tetragonal Hf$_{4}$Zr$_{2}$SiGeO$_{16}$ in No. 115 | MACE-MPA-0+D3(BJ) (machine-learned potential) | atomic volume 12.4 Å^3/atom
orthorhombic Ag$_{2}$CuSn in No. 25, (010) plane strained biaxially by +2% | DFT-PBE | atomic volume 18.3 Å^3/atom